* Sr2PdGa3 in Pmm2: r2SCAN meta-GGA unscreened plasma energy of the conduction electrons 4.29 eV, smallest principal value of unscreened ħω_p 3.46 eV, energy of the lowest-lying plasmon 11.25 eV, plasmonic figure of merit −ε′/ε″ at 633 nm 0.40, absorptance averaged over the solar spectrum in the opaque limit 41 %, T_lum (film thickness 10 nm) 41 %
* Zr4Ni2In5 in P2/m: r2SCAN meta-GGA real part of the relative permittivity at 633 nm 3.3, ε2 at 633 nm 22
* La3Cu4P4O2 in I4/mmm: r2SCAN meta-GGA unscreened plasma energy of the conduction electrons 2.70 eV, smallest principal value of unscreened ħω_p 0.99 eV, energy of the lowest-lying plasmon 1.00 eV, energy width of the transparent range above the plasmon 0.00 eV, absorptance averaged over the solar spectrum in the opaque limit 61 %, T_lum (film thickness 10 nm) 32 %
* Ti2AgN in Pmmn: r2SCAN meta-GGA E_form -1.06 eV per atom
* La2Ni4InGe3 in P-4m2: r2SCAN meta-GGA absorption cross section per unit volume of a small sphere in water from 400 to 700 nm 21 μm²/μm³, absorption cross section per unit volume of a small sphere in water from 700 to 1350 nm 7.5 μm²/μm³
* CaZnOSe in P63mc: r2SCAN meta-GGA pressure coefficient of the band gap dE_g/dP 65.2 meV/GPa, theoretical V(dE_g/dV) -4.44 eV, theoretical aV (lowest direct gap) -4.44 eV, B 68.1 GPa
* ScCoC in P42/mmc: r2SCAN meta-GGA d ln M/d ln V 1.70, B 146 GPa
* SnNbMoO6 in P42nm: HSE06 hybrid DFT theoretical smallest direct gap 1.69 eV
* La2Pd3AgGe4 in P-4m2: r2SCAN meta-GGA E_form -0.78 eV per atom
* Cu2MnGaSe4 in I-4: r2SCAN meta-GGA theoretical band gap Eg 0.00 eV
* Ca2Co in I4/mmm: r2SCAN meta-GGA reflectance trough wavelength 550 nm, reflectivity at the dip 47 %
* Y2AuGa3 in P3m1: r2SCAN meta-GGA Drude plasma frequency 2.34 eV, rms electron group velocity at EF 4.75 ×10⁵ m/s, product of electrical resistivity ρ and carrier mean free path λ 45.7 ×10⁻¹⁶ Ω m², ωp,min 1.44 eV, maximum plasma energy ħω_p 2.67 eV, figure of merit ρλ along the optimal transport axis 35.9 ×10⁻¹⁶ Ω m²
* Ba2Au6ZnSn in C2/m: r2SCAN meta-GGA Ba 5d contribution to N(EF) in states per eV per Ba atom 0.43, Au 5d contribution to N(EF) in states per eV per Au atom 0.055, Zn 3d contribution to N(EF) in states per eV per Zn atom 0.008, Sn 5s contribution to N(EF) in states per eV per Sn atom 0.066, Sn 5p contribution to N(EF) in states per eV per Sn atom 0.45
* CsCd(SCN)3 in P21/c: r2SCAN shifted to the HSE06 gap absorption threshold for vertical transitions at α = 1 μm⁻¹ 4.36 eV, theoretical absorption onset relative to the band gap 0.15 eV, absorption threshold for vertical transitions at α = 10 μm⁻¹ 4.62 eV, coefficient of direct absorption for 589 nm light 0.00 per μm, limiting efficiency of a 0.5-micrometre-thick solar cell based on the direct absorption spectrum 0.0 %
* Na3GaF6 in R-3: r2SCAN meta-GGA average electron effective mass 0.58 m_e
* Ba2CuAgP2 in P-6m2: r2SCAN+rVV10 absorption cross section per unit volume of a small sphere in water from 400 to 700 nm 12 μm²/μm³, absorption cross section per unit volume of a small sphere in water from 700 to 1350 nm 0.82 μm²/μm³